r2SCAN on r2SCAN+rVV10 geometries predicts that a free-standing (010) film of 6 cation layers cut from polar orthorhombic (Pmn21) HfO2 (indexed on a 3.4 × 5.1 × 3.8 Å cell, with 1 H2O taken up on each face per 26 Å² cell) (remark: not checked against measurements; sensitive to the arrangement of H) has a magnitude of the vacuum-level step across the film of 0.01 eV.
r2SCAN+rVV10 gives the etch step (*Ge)Ge(OH)3 + H2O(g) + NH3(g) → *GeH + Ge(OH)4(g) + NH3(g) (H2O breaking the last Ge-Ge back bond, with NH3 as the proton's relay; once the site has reacted with 2 H2O) on hydrogen-terminated germanium (110) with one Ge-H bond per top-layer atom (computational cell spanning 1.36 nm² in the surface plane) a vibrational zero-point correction to ΔE‡ with respect to the pre-reaction adsorption complex of -0.01 eV, a ZPE(TS) − ZPE(separated reactants) of 0.19 eV and a ΔE_ZPE (coadsorption of both molecules, before reaction) of 0.19 eV.
HSE06 + transition-state theory with r2SCAN prefactors gives Cl on O's site in amorphous Ga-Zn oxide (Ga:Zn = 2:1) (mean over sites) (remark: a learned potential made the glass; not checked against measurements; a lower hop is often missed; one hop doesn't show how mobile it is) a log₁₀(k/s⁻¹) for the lowest-barrier Cl hop to another site, q = +1, 100 °C of -10.2, a log₁₀(k/s⁻¹) for the lowest-barrier Cl hop to another site, q = +1, 250 °C of -3.5 and a log₁₀(k/s⁻¹) for the lowest-barrier Cl hop to another site, q = +1, 400 °C of 0.2.
optB88-vdW//rev-vdW-DF2 gives the reaction Co(EtCp)2* → Co(EtCp)* + (EtCp)* on Si-terminated CoSi2(111) precovered with 4.7 I per nm² (1.49 nm² of surface per periodic cell) (remark: the same calculation in rev-vdW-DF2 missed its lab check on clean surfaces' barriers; DFT didn't follow the whole path; the clean surface's value is doubtful) a ΔΔE_TS (covered − clean, each vs. gas phase) of 0.50 eV.
harmonic transition-state theory on RPBE//rev-vdW-DF2 gives the surface step SiI3OCH(CH2N(CH3)2)(CH3)* → dmap* + SiI3* on the Ni/Si-terminated NiSi(010) surface (axes b < a < c) (dmap: 1-dimethylamino-2-propoxide) (remark: the surface itself rearranges; the path may rise further; it probably has a faster way to split; may include a sideways shift of the top layer, which this method favours; only an estimate, as no saddle converged) a log10(k_1/s⁻¹), forward step, T = 200 °C of 3.6, a log10(k_1/s⁻¹), forward step, T = 300 °C of 5.2 and a log10(k_1/s⁻¹), forward step, T = 400 °C of 6.3.
HSE06 predicts that an interstitial C defect in the near-interface region of an Al2O3/4H-SiC(0001) stack (3.6 Å into the 4H-SiC from interface 2, the C face, (000-1), of 4H-SiC against Al2O3, bonded to 1 C + 3 Si at charge +2, bonded to 1 C + 3 Si at charge -2) (remark: one site in one model) has a total spin magnetic moment (q = +2) of 0.00 μB, a nearest-neighbor distance of the C atom, to C, charge state +2 of 1.283 angstrom and an IAO charge of the C atom, charge state +2 of -0.58 e.
LAK + defect scattering theory gives a N–vacancy defect pair (N_i–Vac_Al) in vanadium trialuminide [I4/mmm] (V_Al on the 2b site, D0₂₂ type) (remark: not checked against measurements; only the initial slope, as a whole at.% may add far less; may not be converged with the cell's size; may not be converged with the k-points) a Δρ_0,avg/c in the dilute limit of 73.9 μΩ cm per at.%.
r2SCAN with semicore states gives an O atom (bonded to 3 Ga at 1.84 to 2.15 Å) in amorphous In-Ga oxide (In:Ga = 1:5) (defect-free, quenched sample 4) (remark: such values missed their lab check; a learned potential made the glass) an electric quadrupole coupling constant C_Q of the O-17 nucleus of 5.57 MHz.
HSE06 on r2SCAN geometries predicts that a Ga atom (bonded to 4 O; 3.08 Å from the defect) at interstitial H (charge +1; as a hydroxyl; nearest metals In at 2.7 Å, In at 2.8 Å, Zn at 2.9 Å, Zn at 2.9 Å and Ga at 3.1 Å) in amorphous 1:1:2 indium-gallium-zinc oxide (remark: such values missed their lab check; a learned potential made the glass) has a NQCC C_Q for Ga-71 of -13.1 MHz.
PBEsol ΔSCF on r2SCAN geometries gives F on O's site next to La on Hf's site in HfSiO4 [I41/amd] (charge 0, atom: O with 1 Si at 1.60 Å, 1 Hf at 2.15 Å and 1 La at 2.30 Å, 2.3 Å from the defect) (remark: such values missed their lab check) an E_B(O 1s) − E_B(O 1s, perfect crystal) of -0.41 eV.
ωB97M-V//r2SCAN+rVV10 predicts that the ligand transfer F* + In(CH3)3 → CH3* + InF(CH3)2, which hands CH3 to a top Al atom (originally bonded to 3 O and 3 F) on fluorinated (0001)-oriented alpha-phase Al2O3, fluorine areal density 15.3×10¹⁴ cm⁻² (simulation cell with a 1.37 nm² cross-section parallel to the surface) (remark: not checked against measurements) has an adsorption energy before reaction (negative if bound) of -0.46 eV, a ΔE (separated reactants → separated products) of 1.65 eV, an energy of reaction from the isolated reactants to the adsorbed products, without desorption of 0.25 eV and a ΔE_des of the gaseous product of 1.40 eV.
PW6B95-D3(BJ)//ωB97X-D3(BJ) gives the reactant complex of the gas-phase insertion ReCl5 + SiF2 → Re(SiClF2)Cl4 (triplet) (remark: not checked against measurements; strong spin-orbit coupling is left out) a 298 K enthalpy referenced to the isolated reactants of -23.1 kJ/mol.
HSE06 on r2SCAN+rVV10 geometries predicts that a bilayer of SnSSe (S-Sn-Se from the bottom) on SnSSe (Se-Sn-S from the bottom) in AcB CaB stacking (sites lettered from the bottom, anions in capitals) (remark: not checked against measurements) has a computed bandgap energy of 1.6 eV.
rev-vdW-DF2 predicts that the reaction SiH2Cl2* → SiHCl2* + H* on Si-terminated TaSi2(10-12) precovered with 15.7 F per nm² (1.53 nm² cell) (remark: the layer has a lower arrangement that the search missed; the surface itself rearranges; counts from the reactant's rearranged layer; the search may have missed a lower arrangement of the layer; may include a further rebuilding of the surface) has a r(Si···H) of the scissile bond in the transition structure of 2.11 angstrom, a magnitude of the TS imaginary frequency with the slab atoms held fixed of 660 1/cm, a q_Bader(ads) at the TS of -0.29 e and a ZPE correction to E_a,fwd of -0.05 eV.
DD-PBE0 on HSE06 geometries gives Tc at the In position (Tc_In) in c-indium oxide (charge +1, spin 3/2, on the In site with 6 O at a mean 2.18 Å, about S6 symmetry, nucleus: O with 4 In at 2.12 to 2.24 Å, 4.01 Å from the atom with the most spin, mean of 6 alike) an isotropic hyperfine interaction with the oxygen-17 nucleus of -0.41 MHz, a uniaxial hyperfine constant b of the oxygen-17 nucleus (A∥ = a + 2b) of -0.17 MHz, a quadrupolar coupling constant χ of oxygen-17 of 1.63 MHz and a Voronoi spin population of the atom of 0.001 electrons.
B3LYP-D4/C-PCM gives the first transition state in the aqueous cleavage of the Si-O bond of Si-OH at a bridgehead of the cage Si(OSiH2O)3SiH (a cluster model of SiO2) by H3PO4 (3 further explicit waters, etchant at 1 mol/L, associative path; at this point: Si-O forms) a silicon–oxygen separation along the bond to the leaving group of 1.648 angstrom, a modulus of the imaginary frequency ω_i of 106 1/cm, a forming Si–O bond distance of 2.253 angstrom and an angle between the forming bond and the leaving-group bond of 80 °.
rev-vdW-DF2//r2SCAN+rVV10 predicts that the etch step (*O)SiF3 + HCl(g) + H2O(g) → *OH + H2O(g) + SiClF3(g) (HCl breaking the last Si-O back bond, with H2O as the proton's relay; once the site has reacted with 2 HF) on (101)-oriented α-cristobalite SiO2 with 4.9 single surface silanol groups per square nanometer (computational cell spanning 1.63 nm² in the surface plane) (remark: r2SCAN+rVV10 missed its lab check on barriers; a higher saddle may lie on the way; a proton is already shared or passed in the adsorbed state; the saddle covers only a later part of the step; the saddle may be that of another motion) has an E_a (from the adsorbed state) of 1.13 eV and an effective activation energy E_a,eff (largest rise from any state to any subsequent state, desorption included) of 1.57 eV.
r2SCAN predicts that Ge at the Zn position (Ge_Zn) in MgSe8Zn7 [F-43m] (ordered alloy, Wyckoff position 4b, coordinated by 4 Se at an average distance of 2.47 Å) has a Bader charge on Ge for defect charge state q = +2 of 1.06 e, a Bader charge on Ge for defect charge state q = +1 of 0.83 e and a Bader charge on Ge for defect charge state q = 0 of 0.73 e.
HSE06 gives Pb at the Be position (Pb_Be) in wurtzite beryllium oxide an E_ZPL (electron capture, initial charge +1) of 5.91 eV, a lattice relaxation energy for electron capture by the +1 charge state of 1.18 eV, an average phonon energy for electron capture in charge state +1 of 100 meV, a HR factor S, lower limit (e⁻ capture, charge state +1) of 11.7, a classical barrier for nonradiative electron capture in the +1 charge state of 4.74 eV and a peak photon energy emitted if electron capture by the +1 charge state is radiative of 4.73 eV.
LAK on r2SCAN geometries gives an O atom (bonded to 3 In and 1 Ga at 1.99 to 2.38 Å) in amorphous indium-gallium oxide (1:1 In:Ga) (pristine, quenched model 8) (remark: such values missed their lab check; a learned potential made the glass) an electric quadrupole coupling constant C_Q of the O-17 nucleus of 1.30 MHz.
optB88-vdW//rev-vdW-DF2 predicts that the reaction AlCpCl2* → AlCl2* + (Cp)* on Al-terminated Ni2Al3(10-11) (remark: this method puts whole depositions too far uphill) has a ΔE_r (each adsorbed species calculated separately) of -0.29 eV.
r2SCAN+rVV10 gives the etch step *OH + *OH → *O + H2O(g) (H2O forming from OH and a neighbouring OH; once the site has reacted with 2 HF) on bare monoclinic WO3(001) (1.08 nm² cell) (remark: not checked against measurements; the initial surface may have a lower form) an overall reaction energy to the desorbed products of 1.96 eV and a ΔE_r for forming the adsorbed products, before they desorb of -0.28 eV.
PBEsol predicts that monoclinic (P21/c) HfO2 with Pr on 12.5% of the cation sites and compensating vacancies on 3.12% of the O sites (stress-free, one quasi-random Hf28Pr4O62 cell) (remark: not checked against measurements; the polar phase is strongly distorted) has a total energy relative to the ferroelectric orthorhombic phase (Pca21) of -22.3 meV per formula unit.
harmonic transition-state theory on optB88-vdW//rev-vdW-DF2 predicts that the reaction Al(iPr-amd)Cl* → AlCl* + iPr-amd* on Al/Cu-terminated θ-CuAl2(101) (iPr-amd: N,N'-diisopropylacetamidinate) (remark: the same calculation in rev-vdW-DF2 missed its lab check on barriers) has a log10(k_1/s⁻¹), forward step, T = 200 °C of -1.8, a log10(k_1/s⁻¹), forward step, T = 300 °C of 0.7, a log10(k_1/s⁻¹), forward step, T = 400 °C of 2.5 and a log10 of the reverse reaction rate per site in s⁻¹ at unit coverages and 300 °C of 4.0.
HSE06 band edges on the r2SCAN+rVV10 line-up predicts that a metal-ferroelectric-metal stack of (111)-oriented Pca2_1 Hf0.5Zr0.5O2 and Ir(111) electrodes at zero bias (6 cation planes thick, ordered alloy, fcc Ir strained to fit the film, abrupt single-domain model, polarization counted from cubic fluorite, with 1/2 H added for each outermost cation at its top interface, polarized toward the top interface) (remark: this method missed its lab check) has a conduction-band offset from the electrode Fermi level (P away from the interface) of 2.53 eV, an E_C − E_F at the interface that the polarisation points towards of 2.44 eV, a hole barrier Φ_h at the interface with negative bound polarization charge of 3.23 eV and a hole barrier height for polarization directed toward the interface of 3.32 eV.
r2SCAN predicts that an ordered alloy with rhenium at a site fraction x = 1/16 on the tungsten sublattice of tungsten [Im-3m] (charge-neutral W15Re cell with Pm-3m symmetry, uniaxial tensile loading along [100], all other stress components relaxed to zero) (remark: not checked against measurements; earlier instabilities weren't tested) has a theoretical tensile strength, taken at the first true-stress peak of 31.0 GPa, an engineering strain at the peak of the tensile stress–strain curve of 13.6 % and a relative change in theoretical tensile strength σ_th vs. the pure host of -4.1 %.
r2SCAN gives Zn-vacancy-assisted migration of Zn-site Ti in zinc-blende ZnS [F-43m] (path: the lowest for long-range travel, charge 0) (remark: a rival form or path lies close; not checked against measurements) a lowest principal component of the activation elastic dipole tensor, transition state minus the orientation average of the ground state (positive if the crystal expands) of -1.6 eV, a second-largest eigenvalue of the migration dipole tensor P_sad − ⟨P_gs⟩, ground state averaged over its orientations, positive sign for dilation of 3.4 eV and a maximum eigenvalue of the elastic dipole difference P_saddle − ⟨P_gs⟩, with ⟨ ⟩ the average over orientations (positive = expansive) of 4.5 eV.
rev-vdW-DF2//r2SCAN+rVV10 gives the reaction O-AlMe(OiPr)* + H2O → O-Al(OH)(OiPr)* + CH4 (co-reactant's ligand exchange; following O-H* + AlMe2(OiPr) → O-AlMe(OiPr)* + CH4; the grafted Al is bonded to two O of the surface) on hydroxylated monoclinic ZrO2(-111), with 4.5 bridging OH per nm² (1.33 nm² cell) (remark: not checked against measurements; includes a rearrangement of the surface) a reactant adsorption energy (negative if bound) of -1.13 eV.
r2SCAN+rVV10 predicts that a surface Mo atom (bonded to H, 2 O and 10 Mo; 1.1 Å below the adsorbate-free surface's top heavy atom) beside reacted SiH2(NEt2)2 (split into C8H21N2Si (on O) and H (on Mo)) on Mo(110)-(2×1)-O (θ = 1/2, 3-fold hollow sites) (adsorbed at a surface density of 0.55 × 10¹⁴ per cm²) (remark: other products may be lower) has a d_Mo-H of 2.00 angstrom, a shortest Mo-O bond distance of 2.04 angstrom, a maximum Mo–O bond length of 2.21 angstrom, a shortest Mo–Mo bond of 2.64 angstrom and a longest Mo-Mo bond distance of 3.19 angstrom.
optB88-vdW//rev-vdW-DF2 predicts that the surface reaction MoO(OH)Br2* → MoOBr2* + OH* on tetragonal MoSi2(110) (Mo/Si termination) (remark: the same calculation in rev-vdW-DF2 missed its lab check) has a forward activation barrier from the adsorbed reactant of 0.68 eV.
r2SCAN gives polar orthorhombic (Pca21) Hf0.5Zr0.5O2 with Tm on 6.25% of the cation sites and compensating vacancies on 1.56% of the O sites (fully relaxed (zero stress), one Hf15Zr15Tm2O63 SQS realization, single ferroelectric domain, Voigt axes 1 ∥ long lattice vector and 3 ∥ P counted from fluorite) (remark: not checked against measurements) a stiffness coefficient C44 of 85 GPa, a stiffness coefficient C55 of 78 GPa and a stiffness coefficient C66 of 115 GPa.
ωB97X-D3(BJ) predicts that the reactant adduct in the vapor-phase protolysis step WOCl3F + HF → WOCl2F2 + HCl (S = 0) has a W-Cl internuclear distance for the bond broken in going from reactants to products of 2.33 angstrom, a Mayer bond index of the W-Cl bond that the reaction cleaves of 0.98, a H-F internuclear distance for the bond broken in going from reactants to products of 0.94 angstrom, a Mayer bond index of the H-F bond that the reaction cleaves of 0.91, a W-F bond distance (bond that forms during the reaction) of 2.55 angstrom and a Mayer bond order for the tungsten–fluorine bond established in the course of the reaction of 0.17.